DFT results

| Compound | Space group | Case | Method | Remark | Result |
|---|---|---|---|---|---|
| O2 on fluorine-treated anatase TiO2(001), terminal F density 4.7 nm⁻² | - | coverage 0.78 per nm², intact | rev-vdW-DF2//r2SCAN+rVV10 | not checked against measurements; the real surface's reconstruction is left out | adsorption energy E_ads (negative = exothermic) -0.11 eV |
| diamond(100)-(2×1) with H on both atoms of every dimer, one each | - | etch step (*C)2(*CH)CH → the surface without it + CH2(g) (CH2 leaving, with its neighbour's H), 1.01 nm² cell | rev-vdW-DF2//r2SCAN+rVV10 | not checked against measurements | E_rxn to the separated products, best site found 10.60 eV |
| beta-Ga2O3 | - | In_Ga–In_Ga complex, charge 0, on the Ga site with 6 O at 1.94 to 2.07 Å, atom: O with 2 Ga at 1.86 to 2.06 Å and 2 In at 2.16 to 2.20 Å, 2.2 Å from the defect | PBEsol ΔSCF on r2SCAN geometries | such values missed their lab check | O 1s core-level shift relative to the same site in the perfect crystal -0.11 eV; O 1s BE shift referenced to the mean over O sites in the pristine host 0.00 eV |
| In-Ga-Zn oxide (amorphous, 3:2:1 metal atomic ratio) | - | Zn atom (bonded to 4 O at 1.90 to 2.03 Å), defect-free, quenched sample 8 | LAK on r2SCAN geometries | such values missed their lab check; a learned potential made the glass | ⁶⁷Zn quadrupole coupling constant (C_Q) -22.2 MHz |
| La-substituted polar orthorhombic Hf0.25Zr0.75O2 with La on 6.25% of cation sites and 1.56% of the O sites vacant to compensate it | - | stress-free, one quasi-random Zr23Hf7La2O63 cell, uniform polarization reversal through the tetragonal structure | LDA | not checked against measurements | polarisation switching barrier 45.6 meV per formula unit; energy difference between the reversed and initial states at fixed dopant positions 37.6 meV per formula unit; P_sp (half the switching charge along c) 48.4 μC cm⁻² |
| low-density amorphous InGaZnO4 (5.24 g/cm³) | - | O atom (bonded to 2 Ga and 2 Zn; 3.78 Å from the defect) at an O vacancy with one H 2.5 Å away (charge -1; as H on metal; the missing O was bonded to 2 In and 2 Zn; the metals nearest to the vacant site are In at 1.7 Å, Zn at 1.8 Å, In at 2.1 Å, Zn at 2.3 Å and Ga at 3.4 Å) | r²SCAN | not checked against measurements; a learned potential made the glass; it may ionize in a larger cell; metals trap two of the electrons, and in HSE06 such forms are almost never as stable as charge +1; without the cell's charged background, about 0.2 eV higher per unit of positive charge; with the core hole its sign may differ | O 1s binding energy shift without final-state effects, relative to the O average in the defect-free film 0.57 eV; initial-state ΔBE(O 1s) vs. the same atom without the defect -0.13 eV |
| fluorinated monoclinic ZrO2(001), with 7.5 bridging F per nm², after replacing 5.6 O per nm² by 2 F each | - | removal of one surface atom as ZrF4(g), 1.07 nm² cell | RPBE//r2SCAN+rVV10 | not checked against measurements; an upper bound | energy cost of removal at the easiest site found, with any ligands abstracted from the surface 0.13 eV |
| antipolar o-ZrO2 (Pbca) with 12.5% La cation substitution compensated by 3.12% vacancies on the O sublattice | - | clamped to the polar phase's (111) plane at -2% biaxial strain, in its own lowest orientation, one quasi-random Zr28La4O62 cell | r2SCAN+rVV10 | - | cell volume per cation 34.41 Å^3; σ_∥ (mean in-plane stress, tensile positive) -5.9 GPa |
| cubic InP | F-43m, No. 216 | interstitial F at the In core of the 90° Shockley partial, Burgers vector 1/6⟨112⟩, line along ⟨110⟩, glide plane (111), core structure: glide set, with the double-period reconstruction, one defect per 16.7 Å of line | HSE06 on r2SCAN geometries | not checked against measurements | equilibrium charge state q at the dislocation core for E_F = E_VBM + 64% of E_g 1 e; stable q (bulk site, E_F 64% of the way from VBM to CBM) -1 e; charge transition level ε(+1/-1) in the bulk, relative to the VBM 0.38 eV |
| a-InGaO (In:Ga = 1:2) | - | 48 Ga atoms, defect-free, quenched sample 6 | LAK on r2SCAN geometries | such values missed their lab check; a learned potential made the glass | ⁷¹Ga C_Q magnitude averaged over all sites 18.9 MHz; mean abs(C_Q) of ⁷¹Ga (33 sites, Ga–O CN = 4) 19.3 MHz; mean abs(C_Q) of ⁷¹Ga (14 sites, Ga–O CN = 5) 17.2 MHz |
| InAlP2 (P-4m2) with 3.12% of the P sites occupied by Te (6.8×10²⁰ cm⁻³) | - | ordered alloy, periodic array of neutral dopants, at the undoped r2SCAN lattice, no spin-orbit coupling | HSE06 on r2SCAN geometries | not checked against measurements | electron–dopant coupling strength (RMS matrix element × cell volume, Δk = 1.11 Å⁻¹, 0.14 eV from the CB edge) 110 eV Å³ |
| a-GaZnO (Ga:Zn = 5:1) | - | O atom (bonded to 3 Ga; 3.23 Å from the defect) at interstitial H (charge -1; as H on metal; nearest metals Ga at 1.7 Å, Ga at 1.8 Å, Ga at 2.8 Å, Ga at 3.0 Å and Ga at 3.6 Å) | r²SCAN | not checked against measurements; a learned potential made the glass; usually not the lowest form at this charge; includes a lasting rearrangement of the glass; without the cell's charged background, about 0.2 eV higher per unit of positive charge; with the core hole its sign may differ | O 1s binding energy shift without final-state effects, relative to the O average in the defect-free film -0.26 eV; initial-state ΔBE(O 1s) vs. the same atom without the defect -0.60 eV |
| a-InGaO (In:Ga = 1:5) | - | In atom (bonded to 5 O; to 6 O without the defect; 3.14 Å from the defect) at an O vacancy holding two H (charge 0; as two H on metals; the missing O was bonded to 3 Ga; nearest metals Ga at 1.9 Å, Ga at 1.9 Å, Ga at 2.1 Å, Ga at 3.1 Å and Ga at 3.6 Å) | LAK on r2SCAN geometries | such values missed their lab check, which had only other elements; a learned potential made the glass | QCC C_Q for In-115 -275 MHz |
| HfZrO4 | Cmmm | Ta on Hf's site | DD-RSH-CAM | spin-orbit coupling matters here, and is left out; less sure for a partly filled d or f shell; the carriers may be the host's own; a charge may not be stable; this method missed its lab check | (0/-) defect level below the bottom of the conduction band 0.64 eV; (-/3-) defect level below the bottom of the conduction band 0.44 eV |
| reactant complex of the gas-phase abstraction Ir(EtCp)(CO)2 + NH2 → Ir(cyclo[C(CHCH3)CHCHCHCH])(CO)2 + NH3 | - | doublet | ωB97X-D3(BJ) | - | C–H separation for the bond that undergoes scission in the reaction 1.10 Å; Mayer bond order (MBO) of the C–H bond cleaved during the reaction 0.93; r(N–H) for the bond made in the reaction 2.68 Å; Mayer bond order for the nitrogen–hydrogen bond established in the course of the reaction 0.00 |
| amorphous GeO2 | - | one He atom, at one cell's lowest site, centred 2.9 Å from the nearest atom of the undisturbed glass, closest contact He to O 2.93 Å | r2SCAN+rVV10 | not checked against measurements; a learned potential made the glass | E(host + dissolved gas) − E(host) − E(free gas) -0.04 eV; ZPE term in the dissolution energy 0.02 eV |